First-principles data

Within HSE06 on r2SCAN geometries, an H atom (neighbours In at 1.79 Å (which has 5 O), Zn at 1.96 Å (3 O); nearest O at 2.50 and 2.74 Å) at an O vacancy holding one H (charge 0; as H on metal; the missing O was bonded to 2 In and 1 Ga; nearest metals Ga at 1.9 Å, In at 2.3 Å, Zn at 2.7 Å, In at 2.7 Å and In at 3.6 Å) in amorphous InGaZnO4 quenched at 270 K/ps (remark: a learned potential made the glass; it may ionize in a larger cell; this form is never the stable one in HSE06) is found to have a net s spin on the atom (in its PAW sphere) of 0.011 electrons.